Relaxed structures from a DFT study of Cr on Si's site at the Si core of the basal 30° Shockley partial in SiC (P63mc)

They can include metastable forms and reference structures, such as a clean host or a free molecule. Learned potentials proposed many of the starting structures, and made any amorphous part.

The defect in the dipole's cell (C448CrSi447, net moment 2 μB), relaxed in r2SCAN:
896
Lattice="19.1785 -20.1684 -0.681 18.2296 20.1684 0.7312 0 0 12.3107" pbc="T T T"
Si 11.869 0.265 0.047
Si 20.818 -2.199 0.135
C 15.395 -0.33 0.088
C 17.271 -17.958 0.189
Si 20.835 -17.332 0.194
C 20.888 -15.442 0.248
C 20.898 -5.352 0.243
Si 19.106 -4.728 0.23
C 19.053 -2.833 0.16
C 24.437 -2.795 0.187
Si 15.492 -2.219 0.194
Si 26.216 -2.136 0.204
C 15.552 -15.436 0.283
Si 19.114 -14.809 0.258
C 19.141 -12.913 0.29
C 24.502 -12.926 0.314
Si 15.584 -12.289 0.324
Si 20.926 -12.289 0.291
C 15.592 -10.404 0.325
C 20.933 -10.397 0.302
Si 17.369 -9.772 0.302
Si 22.714 -9.762 0.323
C 17.362 -7.879 0.285
C 22.707 -7.86 0.318
Si 15.582 -7.261 0.299
Si 20.919 -7.243 0.284
C 15.563 -5.376 0.272
Si 13.782 -4.756 0.312
Si 24.475 -4.694 0.279
C 13.742 -2.863 0.276
Si 10.25 -2.318 0.338
C 13.806 -12.905 0.363
C 10.256 -10.395 0.427
C 26.288 -10.403 0.384
Si 12.035 -9.777 0.376
C 12.033 -7.894 0.356
Si 10.253 -7.286 0.418
Si 26.285 -7.212 0.392
C 10.25 -5.414 0.422
C 26.282 -5.299 0.359
Si 28.071 -9.768 0.451
C 28.067 -7.856 0.477
Si 8.479 -4.785 0.496
Si 29.896 -4.701 0.543
C 8.487 -2.906 0.535
C 31.674 -5.352 0.596
C 29.942 -2.803 0.603
Si 4.998 -2.222 0.65
Si 8.667 0.247 0.592
C 3.22 -2.845 0.665
Si 31.76 -2.201 0.688
C 5.074 -0.327 0.748
C 31.893 -0.314 0.833
Si 3.325 0.312 0.776
Si 35.423 0.32 0.836
Si 30.157 0.324 0.904
C 3.426 2.203 0.873
Si 7.05 2.787 0.938
C 8.847 2.115 0.989
C 30.254 2.201 1.005
Si 33.739 2.844 0.957
C 7.09 4.685 0.995
Si 5.303 5.338 0.964
Si 7.112 7.861 1.04
Cr 28.435 2.877 1.147
Si 10.698 5.297 1.122
Si 32.016 5.372 1.067
C 10.69 7.212 1.124
C 28.481 4.837 1.164
Si 26.704 5.412 1.244
C 26.703 7.296 1.234
Si 12.472 7.852 1.206
Si 28.486 7.897 1.173
C 12.464 9.753 1.216
Si 24.926 10.399 1.228
C 24.928 12.28 1.224
Si 12.473 12.922 1.248
C 24.998 2.258 1.321
C 12.497 4.683 1.259
C 23.179 4.755 1.325
Si 16.076 5.349 1.328
Si 21.401 5.374 1.344
C 16.052 7.246 1.284
C 21.382 7.266 1.311
Si 17.827 7.876 1.305
Si 23.152 7.898 1.286
C 17.818 9.765 1.293
C 23.148 9.777 1.267
Si 14.248 10.389 1.262
Si 19.596 10.399 1.293
C 14.253 12.29 1.282
C 19.603 12.292 1.3
Si 17.828 12.915 1.308
Si 23.158 12.909 1.27
C 17.853 14.804 1.339
C 23.174 14.792 1.301
Si 16.082 15.437 1.338
Si 21.41 15.431 1.337
Si 25.071 0.358 1.443
C 14.34 2.189 1.423
C 19.704 2.216 1.43
Si 12.524 2.786 1.355
Si 17.916 2.837 1.428
Si 23.219 2.868 1.375
C 17.864 4.726 1.36
C 16.133 17.333 1.399
Si 17.923 17.963 1.416
C 23.343 -0.295 1.529
Si 19.806 0.321 1.537
C 18.004 19.859 1.494
C 18.059 -0.321 1.576
Si 14.452 0.298 1.601
C 19.932 -17.959 1.719
Si 18.167 -17.329 1.737
C 16.394 -2.846 1.733
C 21.731 -2.821 1.696
Si 18.15 -2.21 1.687
Si 23.502 -2.18 1.691
C 12.663 -0.352 1.695
C 18.216 -15.439 1.791
Si 16.446 -14.806 1.821
Si 21.793 -14.815 1.796
C 21.819 -12.916 1.828
Si 18.252 -12.29 1.833
C 18.26 -10.402 1.839
Si 20.039 -9.767 1.838
C 14.695 -7.881 1.847
C 20.031 -7.871 1.825
Si 18.248 -7.253 1.816
C 18.226 -5.364 1.781
C 23.583 -5.333 1.82
Si 16.442 -4.739 1.793
Si 21.783 -4.717 1.776
C 27.209 -2.725 1.818
Si 12.829 -2.234 1.808
C 16.471 -12.913 1.853
Si 12.922 -12.278 1.913
Si 23.606 -12.293 1.85
C 12.927 -10.399 1.906
C 23.61 -10.396 1.869
Si 14.702 -9.772 1.866
Si 25.394 -9.76 1.914
C 25.388 -7.847 1.92
Si 12.913 -7.267 1.883
Si 23.598 -7.229 1.861
C 12.894 -5.38 1.867
Si 11.114 -4.759 1.944
Si 27.192 -4.657 1.905
Si 9.364 -9.776 1.974
C 9.362 -7.899 1.962
Si 7.589 -7.277 2.022
Si 28.966 -7.225 2.034
C 7.598 -5.401 2.045
C 11.067 -2.832 1.951
C 28.976 -5.319 2.051
Si 5.838 -4.75 2.105
Si 7.665 -2.259 2.117
Si 29.052 -2.164 2.145
Si 32.583 -4.726 2.16
C 5.876 -2.856 2.163
C 32.634 -2.83 2.228
Si 2.348 -2.209 2.215
C 7.827 -0.367 2.195
Si 34.433 -2.202 2.265
C 2.42 -0.314 2.293
Si 0.668 0.319 2.315
Si 6.026 0.287 2.277
C 29.268 -0.297 2.447
C 34.523 -0.307 2.364
Si 32.764 0.328 2.398
Si 27.642 0.572 2.374
C 6.125 2.175 2.444
Si 4.344 2.82 2.429
C 32.845 2.218 2.493
C 4.395 4.713 2.487
Si 9.781 2.727 2.62
Si 31.084 2.864 2.56
C 9.791 4.646 2.625
C 31.125 4.75 2.612
Si 8.001 5.309 2.559
C 8.008 7.222 2.584
Si 29.366 5.407 2.692
C 29.376 7.292 2.705
Si 9.792 7.849 2.653
C 9.787 9.755 2.679
Si 11.569 10.392 2.746
C 27.566 2.342 2.82
C 25.818 4.793 2.806
Si 13.395 5.329 2.8
Si 24.048 5.4 2.849
C 13.375 7.231 2.761
C 24.04 7.284 2.823
Si 15.154 7.866 2.811
Si 20.492 7.885 2.847
Si 25.816 7.903 2.778
C 15.144 9.758 2.807
C 20.485 9.771 2.83
C 25.814 9.777 2.76
Si 16.925 10.394 2.829
Si 22.261 10.403 2.81
C 11.57 12.299 2.772
C 16.932 12.29 2.842
C 22.267 12.291 2.812
Si 15.153 12.914 2.83
Si 20.495 12.915 2.839
C 11.607 2.135 2.897
C 22.353 2.231 2.934
Si 25.826 2.922 2.851
C 15.19 4.713 2.868
C 20.525 4.737 2.895
Si 18.743 5.361 2.891
C 18.719 7.255 2.851
C 15.179 14.806 2.862
C 20.517 14.802 2.87
Si 18.749 15.436 2.887
C 18.795 17.329 2.945
C 26.053 -0.247 2.983
Si 22.445 0.337 3.049
C 17.037 2.206 2.977
Si 15.238 2.824 2.951
Si 20.574 2.849 2.955
C 15.404 -0.334 3.132
C 20.699 -0.311 3.095
Si 17.15 0.31 3.09
C 19.051 -2.834 3.24
Si 20.815 -2.198 3.215
C 17.271 -17.957 3.266
Si 20.837 -17.333 3.269
C 20.888 -15.442 3.325
Si 19.114 -14.809 3.335
C 15.564 -5.376 3.346
C 20.896 -5.353 3.322
Si 19.105 -4.729 3.309
C 13.743 -2.867 3.333
C 24.449 -2.786 3.263
Si 15.492 -2.223 3.259
Si 26.237 -2.119 3.28
Si 11.792 0.254 3.296
C 15.553 -15.434 3.36
C 13.807 -12.903 3.441
C 19.142 -12.913 3.367
C 24.499 -12.923 3.391
Si 15.585 -12.288 3.399
Si 20.926 -12.289 3.368
C 15.593 -10.404 3.399
C 20.932 -10.398 3.38
Si 17.369 -9.772 3.379
Si 22.714 -9.763 3.401
C 12.033 -7.893 3.434
C 17.363 -7.879 3.361
C 22.706 -7.861 3.395
Si 15.583 -7.261 3.376
Si 20.918 -7.244 3.362
C 26.283 -5.3 3.435
Si 13.783 -4.758 3.384
Si 24.48 -4.689 3.356
C 10.256 -10.389 3.505
C 26.288 -10.403 3.462
Si 12.037 -9.775 3.451
Si 28.071 -9.768 3.528
Si 10.253 -7.287 3.485
Si 26.285 -7.212 3.469
C 10.248 -5.416 3.492
C 28.067 -7.856 3.554
Si 8.476 -4.791 3.585
Si 29.894 -4.702 3.626
C 8.474 -2.917 3.646
Si 10.229 -2.317 3.598
C 31.673 -5.353 3.675
C 3.22 -2.844 3.737
C 29.936 -2.805 3.693
Si 5 -2.221 3.719
Si 31.748 -2.188 3.773
C 5.083 -0.327 3.792
Si 3.329 0.312 3.833
Si 8.594 0.262 3.841
C 31.858 -0.293 3.928
Si 35.424 0.321 3.913
C 3.428 2.202 3.947
Si 30.1 0.355 4.001
Si 7.036 2.803 4.022
Si 33.74 2.846 4.035
Si 5.3 5.343 4.042
C 8.812 2.139 4.085
C 30.203 2.243 4.109
C 7.082 4.695 4.075
Si 32.019 5.375 4.144
Si 7.111 7.861 4.118
C 10.218 -0.507 4.16
Si 10.699 5.297 4.197
C 10.69 7.212 4.2
Si 28.476 2.94 4.261
C 12.502 4.688 4.33
C 28.486 4.81 4.253
Si 26.71 5.417 4.322
C 26.708 7.296 4.311
Si 12.472 7.852 4.283
Si 28.487 7.906 4.25
C 12.465 9.753 4.294
C 23.149 9.778 4.344
Si 14.248 10.389 4.339
Si 24.926 10.4 4.305
C 24.929 12.282 4.3
Si 12.472 12.921 4.326
Si 23.159 12.909 4.346
C 24.977 2.262 4.408
Si 12.537 2.796 4.426
C 17.862 4.725 4.438
C 23.176 4.755 4.404
Si 16.074 5.348 4.407
Si 21.4 5.375 4.423
C 16.051 7.245 4.362
C 21.382 7.266 4.388
Si 17.826 7.876 4.383
Si 23.152 7.898 4.363
C 17.817 9.765 4.371
Si 19.596 10.399 4.371
C 14.253 12.29 4.359
C 19.603 12.292 4.378
Si 17.828 12.915 4.386
C 17.853 14.804 4.417
C 23.174 14.792 4.374
Si 16.082 15.437 4.416
Si 21.41 15.431 4.412
Si 25.111 0.372 4.5
C 14.357 2.191 4.495
C 19.701 2.215 4.509
Si 17.913 2.835 4.507
Si 23.211 2.868 4.456
C 16.134 17.332 4.476
Si 17.923 17.963 4.494
C 23.362 -0.289 4.589
Si 19.796 0.32 4.617
C 18.004 19.859 4.573
C 18.041 -0.32 4.657
Si 14.537 0.297 4.663
C 19.935 -17.96 4.796
Si 18.169 -17.33 4.814
C 16.383 -2.843 4.812
C 21.734 -2.82 4.771
Si 18.143 -2.209 4.765
Si 23.505 -2.174 4.763
C 12.848 -0.367 4.752
C 18.217 -15.44 4.869
Si 16.447 -14.805 4.899
Si 21.79 -14.811 4.874
C 16.471 -12.912 4.931
C 21.818 -12.913 4.906
Si 18.252 -12.289 4.911
Si 23.606 -12.293 4.928
C 18.26 -10.401 4.917
C 23.61 -10.396 4.947
Si 14.708 -9.777 4.944
Si 20.039 -9.768 4.916
C 14.706 -7.893 4.924
C 20.03 -7.871 4.903
Si 18.246 -7.252 4.894
Si 23.598 -7.23 4.937
C 12.928 -5.419 4.945
C 18.223 -5.364 4.859
C 23.583 -5.334 4.894
Si 16.437 -4.738 4.871
Si 21.784 -4.716 4.853
C 27.198 -2.73 4.897
Si 12.874 -2.261 4.882
Si 12.926 -12.272 4.99
C 12.929 -10.395 4.984
Si 25.394 -9.759 4.991
C 9.365 -7.89 5.04
C 25.389 -7.847 4.998
Si 12.93 -7.286 4.961
Si 11.154 -4.838 5.018
Si 27.189 -4.657 4.982
C 11.168 -3.009 5.021
Si 9.365 -9.77 5.053
Si 7.588 -7.278 5.101
Si 28.965 -7.226 5.112
C 7.59 -5.405 5.125
C 28.973 -5.322 5.13
Si 5.829 -4.756 5.183
Si 32.583 -4.724 5.236
C 5.844 -2.869 5.243
Si 7.602 -2.251 5.199
Si 29.023 -2.147 5.222
C 32.637 -2.828 5.302
Si 2.355 -2.209 5.293
Si 34.434 -2.201 5.341
C 7.615 -0.358 5.295
C 2.439 -0.313 5.369
C 34.527 -0.306 5.438
Si 0.676 0.318 5.392
Si 5.929 0.303 5.368
C 29.16 -0.26 5.513
Si 32.774 0.331 5.467
C 6.101 2.189 5.524
Si 4.334 2.832 5.509
C 32.851 2.221 5.57
Si 31.1 2.865 5.637
C 4.388 4.721 5.565
Si 8.002 5.31 5.636
Si 9.8 2.74 5.687
C 9.796 4.653 5.702
C 31.128 4.754 5.689
C 8.008 7.222 5.662
Si 9.793 7.849 5.73
C 27.589 2.377 5.799
Si 29.374 5.428 5.765
C 13.373 7.228 5.839
C 29.379 7.302 5.779
C 9.787 9.755 5.757
C 25.816 9.78 5.837
Si 11.569 10.392 5.823
C 11.569 12.299 5.85
C 10.245 -0.516 5.9
Si 25.834 2.931 5.908
C 15.188 4.712 5.949
C 25.819 4.799 5.881
Si 13.392 5.325 5.881
Si 24.049 5.402 5.925
C 18.72 7.255 5.929
C 24.041 7.286 5.9
Si 15.153 7.865 5.889
Si 20.492 7.885 5.925
Si 25.817 7.905 5.855
C 15.143 9.758 5.885
C 20.485 9.771 5.908
Si 16.925 10.394 5.907
Si 22.262 10.404 5.888
C 16.932 12.29 5.92
C 22.268 12.292 5.889
Si 15.153 12.914 5.908
Si 20.496 12.916 5.917
C 15.179 14.806 5.939
C 20.518 14.803 5.947
C 25.947 -0.283 6.047
C 11.638 2.154 5.956
C 22.351 2.23 6.014
Si 15.234 2.823 6.032
Si 20.573 2.848 6.034
C 20.525 4.736 5.973
Si 18.744 5.361 5.969
Si 18.751 15.436 5.965
C 18.799 17.331 6.022
Si 22.456 0.336 6.117
Si 27.589 0.556 6.144
C 17.034 2.206 6.059
C 15.395 -0.33 6.244
C 20.707 -0.311 6.168
Si 11.869 0.265 6.202
Si 17.145 0.311 6.188
C 17.272 -17.957 6.344
Si 20.836 -17.332 6.349
C 19.052 -2.834 6.315
C 24.432 -2.799 6.342
Si 15.492 -2.219 6.35
Si 20.817 -2.199 6.29
C 15.554 -15.434 6.438
C 20.888 -15.442 6.403
Si 19.114 -14.808 6.413
C 19.142 -12.913 6.445
Si 20.926 -12.289 6.446
C 17.363 -7.879 6.44
Si 20.919 -7.244 6.439
C 15.563 -5.375 6.428
C 20.897 -5.353 6.398
Si 19.105 -4.729 6.385
Si 24.473 -4.695 6.434
C 13.742 -2.863 6.432
Si 26.208 -2.136 6.353
C 13.807 -12.902 6.518
C 24.502 -12.926 6.469
Si 15.586 -12.287 6.479
C 15.593 -10.403 6.48
C 20.933 -10.397 6.458
C 26.288 -10.403 6.54
Si 12.037 -9.774 6.531
Si 17.37 -9.772 6.457
Si 22.714 -9.762 6.479
C 12.033 -7.892 6.512
C 22.706 -7.86 6.473
Si 15.583 -7.261 6.454
Si 26.285 -7.211 6.548
C 26.281 -5.298 6.514
Si 13.782 -4.756 6.467
Si 10.25 -2.318 6.493
C 10.257 -10.388 6.583
Si 28.071 -9.768 6.606
C 28.067 -7.856 6.632
Si 10.253 -7.286 6.573
C 10.249 -5.413 6.577
Si 8.479 -4.785 6.651
Si 29.895 -4.698 6.698
C 8.486 -2.906 6.691
Si 8.667 0.248 6.747
C 31.673 -5.351 6.751
C 3.22 -2.845 6.82
C 29.94 -2.801 6.758
Si 4.998 -2.222 6.805
Si 31.754 -2.191 6.843
C 5.074 -0.327 6.903
Si 3.326 0.312 6.931
C 31.881 -0.296 6.989
Si 35.422 0.321 6.99
C 3.426 2.203 7.028
Si 30.144 0.347 7.062
C 8.847 2.115 7.144
Si 7.05 2.788 7.093
Si 33.743 2.846 7.112
Si 5.303 5.338 7.119
C 30.205 2.245 7.176
C 7.09 4.685 7.151
Si 32.02 5.376 7.222
Si 7.112 7.861 7.196
Si 28.484 2.979 7.298
C 28.493 4.834 7.319
Si 10.698 5.297 7.278
C 10.69 7.212 7.279
Si 28.488 7.908 7.328
C 12.497 4.683 7.414
Si 26.711 5.423 7.398
C 16.051 7.246 7.439
C 26.708 7.3 7.388
Si 12.472 7.853 7.361
Si 23.153 7.898 7.441
C 12.464 9.753 7.371
C 17.817 9.765 7.448
C 23.149 9.777 7.422
Si 14.248 10.389 7.417
Si 19.596 10.399 7.448
Si 24.926 10.4 7.384
C 14.253 12.29 7.437
C 24.928 12.281 7.379
Si 12.472 12.923 7.403
Si 23.158 12.909 7.425
C 24.994 2.253 7.476
Si 12.524 2.786 7.51
Si 23.219 2.866 7.531
C 17.863 4.726 7.515
C 23.18 4.754 7.48
Si 16.076 5.35 7.484
Si 21.402 5.373 7.5
C 21.383 7.265 7.466
Si 17.827 7.876 7.46
C 19.603 12.293 7.455
Si 17.827 12.915 7.463
C 17.853 14.805 7.494
C 23.174 14.792 7.456
Si 16.081 15.438 7.493
Si 21.41 15.431 7.492
Si 25.074 0.354 7.596
C 14.34 2.189 7.579
C 19.702 2.216 7.586
Si 17.915 2.837 7.584
C 16.133 17.334 7.554
Si 17.923 17.964 7.571
C 18.004 19.859 7.649
C 18.06 -0.322 7.732
C 23.343 -0.297 7.685
Si 19.807 0.321 7.693
Si 18.151 -2.21 7.843
Si 23.501 -2.181 7.846
Si 14.452 0.298 7.757
C 19.933 -17.959 7.873
Si 18.169 -17.329 7.891
C 18.217 -15.439 7.947
C 18.226 -5.364 7.936
Si 16.442 -4.739 7.949
Si 21.782 -4.717 7.931
C 16.394 -2.846 7.888
C 21.73 -2.822 7.852
C 12.663 -0.352 7.85
Si 16.448 -14.805 7.977
Si 21.793 -14.815 7.952
C 16.472 -12.912 8.009
C 21.819 -12.916 7.983
Si 18.252 -12.289 7.989
Si 23.606 -12.293 8.005
C 18.261 -10.401 7.995
C 23.61 -10.396 8.024
Si 14.703 -9.771 8.022
Si 20.039 -9.767 7.993
C 14.695 -7.88 8.002
C 20.031 -7.871 7.98
Si 12.914 -7.266 8.039
Si 18.248 -7.252 7.972
Si 23.598 -7.229 8.017
C 12.895 -5.379 8.023
C 23.582 -5.333 7.976
C 27.207 -2.719 7.972
Si 12.829 -2.234 7.963
Si 12.926 -12.273 8.068
C 12.929 -10.396 8.061
Si 9.364 -9.774 8.131
Si 25.394 -9.759 8.069
C 9.362 -7.898 8.118
C 25.388 -7.847 8.076
Si 11.114 -4.759 8.099
Si 27.192 -4.653 8.059
C 11.067 -2.832 8.107
Si 7.589 -7.276 8.178
Si 28.966 -7.224 8.189
C 7.598 -5.4 8.201
C 28.976 -5.318 8.206
Si 5.838 -4.75 8.261
Si 32.582 -4.723 8.314
C 5.876 -2.856 8.319
Si 7.665 -2.259 8.273
Si 29.053 -2.158 8.298
C 32.633 -2.825 8.381
Si 2.348 -2.209 8.37
Si 34.433 -2.201 8.42
C 7.827 -0.367 8.351
C 2.421 -0.314 8.448
Si 6.026 0.287 8.432
C 34.523 -0.306 8.518
Si 0.668 0.319 8.47
Si 27.638 0.552 8.502
C 29.277 -0.292 8.608
Si 32.765 0.33 8.554
C 6.125 2.175 8.6
C 32.85 2.22 8.646
Si 4.344 2.82 8.584
C 4.395 4.713 8.642
Si 31.099 2.863 8.713
Si 8.001 5.309 8.714
C 8.008 7.222 8.74
C 27.621 2.373 8.844
Si 9.781 2.727 8.775
C 9.791 4.646 8.781
C 31.128 4.752 8.766
Si 29.374 5.426 8.846
Si 9.792 7.849 8.808
C 9.787 9.755 8.835
C 13.375 7.231 8.916
C 29.379 7.301 8.858
Si 25.817 7.904 8.934
C 25.815 9.778 8.915
Si 11.569 10.392 8.901
C 11.569 12.3 8.927
Si 25.852 2.92 8.981
C 15.19 4.713 9.024
C 25.827 4.792 8.955
Si 13.394 5.329 8.955
Si 18.743 5.361 9.046
Si 24.053 5.398 9.002
C 18.72 7.255 9.006
C 24.042 7.283 8.977
Si 15.153 7.866 8.966
Si 20.492 7.885 9.002
C 15.143 9.759 8.962
C 20.485 9.771 8.985
Si 16.925 10.394 8.984
Si 22.261 10.403 8.965
C 16.932 12.291 8.998
C 22.267 12.291 8.967
Si 15.153 12.915 8.986
Si 20.495 12.915 8.995
C 15.178 14.807 9.017
C 20.517 14.802 9.025
Si 18.749 15.436 9.043
C 11.607 2.135 9.052
C 17.036 2.206 9.133
C 22.351 2.23 9.088
Si 15.238 2.824 9.107
Si 20.573 2.848 9.11
C 20.524 4.736 9.05
C 18.796 17.33 9.1
C 26.058 -0.244 9.152
Si 17.15 0.31 9.246
Si 22.449 0.336 9.206
C 15.404 -0.334 9.288
C 20.702 -0.311 9.252
C 17.274 -17.957 9.42
Si 20.837 -17.333 9.425
C 19.051 -2.833 9.396
C 24.45 -2.786 9.418
Si 15.492 -2.223 9.415
Si 20.816 -2.199 9.37
Si 26.238 -2.116 9.437
C 15.555 -15.434 9.515
C 20.889 -15.442 9.481
Si 19.114 -14.809 9.491
C 19.142 -12.913 9.523
C 24.499 -12.923 9.546
Si 20.926 -12.289 9.523
C 20.932 -10.398 9.535
Si 17.369 -9.772 9.534
C 17.363 -7.879 9.516
Si 15.583 -7.261 9.532
Si 20.918 -7.244 9.518
C 15.564 -5.376 9.502
C 20.897 -5.353 9.478
Si 13.783 -4.758 9.54
Si 19.105 -4.729 9.464
Si 24.48 -4.689 9.511
C 13.743 -2.867 9.489
Si 11.792 0.254 9.451
C 13.808 -12.903 9.596
Si 15.586 -12.288 9.555
C 15.593 -10.404 9.555
C 26.288 -10.403 9.617
Si 12.037 -9.775 9.607
Si 22.714 -9.763 9.557
C 12.033 -7.893 9.589
C 22.706 -7.861 9.551
Si 10.253 -7.287 9.642
Si 26.286 -7.211 9.624
C 10.248 -5.416 9.648
C 26.283 -5.298 9.59
C 10.256 -10.39 9.661
Si 28.071 -9.768 9.683
C 28.067 -7.855 9.709
Si 8.476 -4.791 9.74
C 31.673 -5.352 9.829
Si 29.894 -4.701 9.78
C 8.474 -2.917 9.802
C 29.937 -2.804 9.847
Si 10.229 -2.317 9.753
C 3.22 -2.844 9.892
Si 5 -2.221 9.875
Si 31.751 -2.188 9.928
C 5.083 -0.327 9.947
Si 3.329 0.312 9.989
Si 8.594 0.262 9.997
C 31.865 -0.294 10.085
Si 35.426 0.321 10.068
C 3.428 2.202 10.102
Si 30.109 0.354 10.155
C 8.812 2.139 10.241
Si 7.036 2.803 10.178
Si 33.746 2.846 10.188
C 7.082 4.695 10.23
Si 5.3 5.343 10.197
C 10.218 -0.507 10.315
C 30.211 2.242 10.252
Si 32.02 5.375 10.3
Si 7.111 7.861 10.273
Si 28.487 2.943 10.352
C 28.489 4.811 10.392
Si 10.699 5.297 10.352
C 10.69 7.212 10.355
Si 12.472 7.852 10.439
Si 28.488 7.905 10.407
C 12.465 9.753 10.449
C 24.986 2.264 10.542
C 12.502 4.688 10.485
Si 26.713 5.417 10.474
C 16.051 7.245 10.517
C 21.382 7.266 10.543
C 26.709 7.296 10.466
Si 17.827 7.876 10.538
Si 23.152 7.898 10.518
C 17.817 9.765 10.526
C 23.149 9.778 10.499
Si 14.248 10.389 10.495
Si 19.596 10.399 10.526
Si 24.926 10.4 10.461
C 14.253 12.29 10.515
C 19.603 12.292 10.533
C 24.929 12.282 10.455
Si 12.472 12.922 10.481
Si 17.828 12.915 10.541
Si 23.159 12.909 10.501
C 23.174 14.792 10.529
Si 12.537 2.795 10.581
Si 23.216 2.869 10.603
C 17.862 4.725 10.593
C 23.177 4.756 10.556
Si 16.074 5.348 10.562
Si 21.401 5.375 10.576
C 17.853 14.804 10.572
Si 16.082 15.437 10.571
Si 21.41 15.431 10.567
C 16.134 17.332 10.631
Si 17.924 17.963 10.649
C 23.372 -0.288 10.75
Si 25.122 0.376 10.662
C 14.357 2.191 10.651
C 19.702 2.215 10.665
Si 17.913 2.835 10.662
C 18.005 19.858 10.728
C 18.042 -0.32 10.812
Si 14.537 0.297 10.819
Si 19.797 0.32 10.772
C 21.736 -2.818 10.927
Si 18.144 -2.209 10.921
Si 23.509 -2.173 10.919
C 12.848 -0.367 10.907
C 19.935 -17.96 10.951
Si 18.169 -17.33 10.97
C 18.217 -15.44 11.025
Si 21.79 -14.811 11.03
Si 18.246 -7.252 11.05
C 18.223 -5.364 11.014
Si 16.437 -4.738 11.027
Si 21.785 -4.715 11.008
C 16.384 -2.843 10.967
Si 12.874 -2.261 11.037
Si 16.447 -14.806 11.055
C 16.471 -12.912 11.087
C 21.818 -12.913 11.061
Si 12.923 -12.277 11.145
Si 18.252 -12.29 11.067
Si 23.606 -12.293 11.084
C 12.928 -10.398 11.139
C 18.26 -10.401 11.072
C 23.61 -10.396 11.102
Si 14.707 -9.778 11.1
Si 20.038 -9.768 11.071
Si 25.394 -9.759 11.147
C 14.706 -7.894 11.08
C 20.03 -7.871 11.058
Si 12.93 -7.287 11.117
Si 23.599 -7.229 11.093
C 12.928 -5.419 11.1
C 23.584 -5.333 11.05
Si 27.189 -4.658 11.138
C 27.199 -2.729 11.055
Si 9.366 -9.772 11.209
C 9.365 -7.892 11.196
C 25.389 -7.847 11.153
Si 11.154 -4.838 11.174
C 11.168 -3.009 11.176
Si 7.588 -7.278 11.257
Si 28.965 -7.226 11.267
C 7.59 -5.405 11.281
C 28.974 -5.322 11.284
Si 5.829 -4.756 11.339
Si 32.584 -4.727 11.39
C 5.844 -2.87 11.398
Si 7.602 -2.251 11.354
Si 2.355 -2.209 11.448
Si 29.025 -2.151 11.376
C 32.64 -2.833 11.455
Si 34.436 -2.203 11.496
C 7.615 -0.358 11.451
C 2.439 -0.313 11.524
Si 0.676 0.317 11.547
Si 5.929 0.303 11.523
C 34.532 -0.308 11.593
Si 32.779 0.328 11.623
C 29.172 -0.268 11.668
C 6.101 2.189 11.68
C 32.858 2.218 11.719
Si 4.334 2.832 11.664
C 4.388 4.721 11.72
C 27.555 2.352 11.829
Si 9.8 2.74 11.842
Si 31.104 2.862 11.783
C 31.129 4.749 11.843
Si 8.002 5.31 11.791
C 8.008 7.222 11.818
C 9.796 4.653 11.858
Si 29.37 5.407 11.921
C 29.378 7.292 11.932
Si 9.793 7.849 11.886
C 9.787 9.755 11.912
C 25.815 4.803 12.032
Si 13.392 5.325 12.036
C 13.373 7.228 11.995
Si 15.153 7.865 12.044
Si 25.816 7.904 12.011
C 15.143 9.758 12.04
C 25.815 9.779 11.992
Si 11.569 10.392 11.978
Si 22.262 10.403 12.043
C 11.569 12.299 12.005
C 22.268 12.292 12.044
C 10.245 -0.516 12.055
C 11.638 2.154 12.112
Si 25.822 2.939 12.052
C 15.188 4.712 12.104
C 20.526 4.737 12.128
Si 18.744 5.361 12.124
Si 24.046 5.404 12.078
C 18.72 7.255 12.084
C 24.039 7.287 12.055
Si 20.492 7.885 12.08
C 20.485 9.771 12.063
Si 16.925 10.393 12.062
C 16.932 12.29 12.075
Si 15.153 12.914 12.063
Si 20.496 12.915 12.072
C 15.18 14.805 12.094
C 20.518 14.803 12.103
Si 18.751 15.436 12.12
C 25.968 -0.275 12.224
C 17.034 2.206 12.214
C 22.358 2.231 12.166
Si 15.235 2.823 12.187
Si 20.576 2.848 12.187
C 18.799 17.331 12.178
C 20.708 -0.311 12.323
Si 17.145 0.311 12.343
Si 22.458 0.337 12.272
Si 27.613 0.577 12.268
